{"formula": "Ta5Pt", "sg": "#65", "xc": "PBEsol", "Debye temperature from elastic wave velocities [K]": 273.6}
{"formula": "NaGaSe2", "sg": "#164", "xc": "BEEF-vdW", "Debye temperature from elastic wave velocities [K]": 236.2}
{"formula": "Li5VO5", "sg": "#12", "xc": "PBEsol", "Debye temperature from elastic wave velocities [K]": 796.1}
{"formula": "ScPtPd2", "sg": "#123", "xc": "PBEsol", "Debye temperature from elastic wave velocities [K]": 349.8}
{"formula": "CaTlInCl4", "sg": "#8", "xc": "PET-OMAD-S (machine-learned potential)", "Debye temperature from elastic wave velocities [K]": 145.3}
{"formula": "Sc2ZnO4", "sg": "R3m", "xc": "SOGGA11", "Debye temperature from elastic wave velocities [K]": 497.3}
{"formula": "MgRhPtAl", "sg": "#216", "xc": "PBEsol", "Debye temperature from elastic wave velocities [K]": 325.1}
{"formula": "Cs2LiScCl6", "sg": "#164", "xc": "PBEsol", "Debye temperature from elastic wave velocities [K]": 159.5}
{"formula": "Al4P2AsSb", "sg": "#25", "xc": "PET-MAD-S 1.6 (machine-learned potential)", "Debye temperature from elastic wave velocities [K]": 399.2}
{"formula": "V2MoAl", "sg": "Ama2", "xc": "PBEsol", "Debye temperature from elastic wave velocities [K]": 405.0}
{"formula": "CsRb3Se2", "sg": "#115", "xc": "WC", "Debye temperature from elastic wave velocities [K]": 128.6}
{"formula": "Ca2Cu2Ge2C", "sg": "C2/m", "xc": "PBEsol", "Debye temperature from elastic wave velocities [K]": 367.0}
{"formula": "Sn2Ge3Si3", "sg": "#38", "xc": "SevenNet-0 (machine-learned potential)", "Debye temperature from elastic wave velocities [K]": 239.9}
{"formula": "MgCdGe2P4", "sg": "#82", "xc": "PBEsol", "Debye temperature from elastic wave velocities [K]": 350.6}
{"formula": "YFeB2O6", "sg": "#148", "xc": "PBEsol", "remark": "not the ground state", "Debye temperature from elastic wave velocities [K]": 608.9}
{"formula": "Mo3Ru2Cu3", "sg": "#38", "xc": "PBEsol", "Debye temperature from elastic wave velocities [K]": 326.0}